First-principles data

r2SCAN predicts that the beryllium–phosphorus complex (Be_Si–P_Si) in 4H-silicon carbide (ground-state structure at each charge state q) (remark: not checked against measurements) has a transition level ε(0/1-) measured from the VBM of 0.49 eV, a pressure coefficient of ε(0/-1) − E_V of -3 meV/GPa and a pressure coefficient of the (0/-1) transition level relative to the conduction band, as depth below the CBM of 5 meV/GPa.
HISS predicts that hafnium substituting for aluminum (Hf_Al) in theta-aluminum oxide (on Al bonded to 6 O at 1.93 Å on average, magnetization 0 μB per cell at charge +1 and 1 μB per cell at charge 0) (remark: this method missed its lab check) has a transition level ε(1+/0) measured from the VBM of 6.45 eV and a transition level ε(1+/0) measured down from the CBM of 1.38 eV.
DD-RSH-CAM predicts that Nb on Al's site in zinc-blende AlP (space group F-43m) (remark: less sure for a partly filled d or f shell) has a transition level ε(2+/1+) measured from the VBM of 0.41 eV, a transition level ε(2+/1+) measured down from the CBM of 2.08 eV, a transition level ε(1+/0) measured from the VBM of 1.05 eV and a transition level ε(1+/0) measured down from the CBM of 1.44 eV.
HSE06 on r2SCAN geometries predicts that interstitial Ru in amorphous Y2O3 (ground-state site in each structural model, averaged over models) (remark: not checked against measurements; a learned potential made the glass) has a transition level ε(4+/3+) measured from the VBM of 1.47 eV, a transition level ε(3+/2+) measured from the VBM of 2.19 eV, a transition level ε(2+/1+) measured from the VBM of 3.32 eV and a transition level ε(1+/0) measured from the VBM of 3.41 eV.
dielectric-dependent range-separated hybrid r2SCAN predicts that Mn on Mo's site beside an adatom of H in free-standing monolayer 2H-MoTe2 (remark: the same atoms are lower as another defect; such values missed their lab check) has a transition level ε(1+/0) measured from the VBM of 0.56 eV, a transition level ε(1+/0) measured down from the CBM of 1.34 eV, a (+1/0) transition level referenced to vacuum of -4.84 eV, a transition level ε(0/1-) measured from the VBM of 1.10 eV, a transition level ε(0/1-) measured down from the CBM of 0.80 eV and a (0/-1) transition level referenced to vacuum of -4.30 eV.
r2SCAN predicts that the indium–vacancy complex (In_Ge–V_Ge) in Ge (germanium) (ground-state structure at each charge state q) (remark: the spin is unsure) has a transition level ε(1-/2-) measured from the VBM of 0.30 eV, a pressure coefficient of ε(-1/-2) − E_V of 9 meV/GPa and a pressure coefficient of the (-1/-2) transition level relative to the conduction band, as depth below the CBM of 37 meV/GPa.
r2SCAN+rVV10 with HSE06 band edges gives nickel at an interstitial site (Ni_i) in Bi1 Sb1 Te3 (space group P2/m) (alloy with ordered site occupancies) (remark: an unsure finite-size correction; a lower state may be missing; spin-orbit coupling matters here, and is left out; less sure for a partly filled d or f shell; a charge may not be stable; this method missed its lab check) a transition level ε(2+/0) measured from the VBM of 0.12 eV and a transition level ε(2+/0) measured down from the CBM of 0.49 eV.
r2SCAN predicts that a single Ir interstitial in bond-switching amorphous SiO2 of ordinary density (ground-state site in each structural model, averaged over models) (remark: not checked against measurements; the glass is a bond-switching model) has a transition level ε(2+/1+) measured from the VBM of 1.19 eV, a transition level ε(1+/0) measured from the VBM of 2.34 eV and a transition level ε(0/1-) measured from the VBM of 4.25 eV.
r2SCAN+rVV10 predicts that Cl adsorbed on free-standing single-layer 2H-WS2 with 2% biaxial compressive strain (remark: such values missed their lab check) has a transition level ε(1+/0) measured from the VBM of -0.09 eV, a transition level ε(1+/0) measured down from the CBM of 2.19 eV, a (+1/0) transition level referenced to vacuum of -5.95 eV, a transition level ε(0/1-) measured from the VBM of 1.03 eV, a transition level ε(0/1-) measured down from the CBM of 1.08 eV and a (0/-1) transition level referenced to vacuum of -4.84 eV.
r2SCAN predicts that iridium substituting for gallium (Ir_Ga) in GaP (gallium(III) phosphide) (ground-state structure at each charge state q) (remark: the spin is unsure; not checked against measurements) has a transition level ε(0/1-) measured from the VBM of 0.88 eV, a pressure coefficient of ε(0/-1) − E_V of 10 meV/GPa and a pressure coefficient of the (0/-1) transition level relative to the conduction band, as depth below the CBM of -29 meV/GPa.
HSE06 gives calcium substituting for zirconium (Ca_Zr) in ordered Hf0.5Zr0.5O2 (space group P21) (alloy with ordered site occupancies) (remark: the host's gap may be too narrow) a transition level ε(0/2-) measured from the VBM of 1.10 eV and a transition level ε(0/2-) measured down from the CBM of 4.64 eV.
r2SCAN with HSE06 band edges gives Al on Sn's site in Zn2SnO4 (space group P4122) (remark: may be too deep; the carriers may be the host's own; a charge may not be stable; the host's gap may be too narrow; the carriers probably lie mostly on the host's atoms; this method missed its lab check) a transition level ε(1+/0) measured from the VBM of 0.53 eV and a transition level ε(1+/0) measured down from the CBM of 2.74 eV.
DD-r2SCAN predicts that the zirconium–vacancy complex (Zr_Si–V_O) in alpha-quartz silicon dioxide (space group P3221) (total magnetic moment 0 μB for q = +2 and 1 μB for q = +1, metastable configuration at q = +2) (remark: one charge is never the lowest (negative U)) has a transition level ε(2+/1+) measured from the VBM of 4.84 eV and a transition level ε(2+/1+) measured down from the CBM of 5.74 eV.
HSE06 gives silicon at an interstitial site (Si_i) in As2Se3 (arsenic selenide) (space group C2/m) (remark: a lower state may be missing; this method missed its lab check) a transition level ε(2+/0) measured from the VBM of 0.69 eV and a transition level ε(2+/0) measured down from the CBM of 0.33 eV.
r2SCAN with HSE06 band edges + a polaron self-interaction correction predicts that sodium substituting for zinc (Na_Zn) in ordered Mg0.125Zn0.875Se (space group F-43m) (ordered alloy, 24g site, CN = 4 (Se), mean bond 2.46 Å) (remark: the host's gap may be too narrow; this method missed its lab check) has a transition level ε(0/1-) measured from the VBM of 0.39 eV and a transition level ε(0/1-) measured down from the CBM of 2.10 eV.
r2SCAN gives cobalt substituting for tin (Co_Sn) in rutile stannic oxide (total magnetic moment 3 μB for q = 0 and 4 μB for q = -1, metastable configuration at q = 0) (remark: a lower electronic state was found; this method missed its lab check) a transition level ε(0/1-) measured from the VBM of 0.70 eV and a transition level ε(0/1-) measured down from the CBM of 1.08 eV.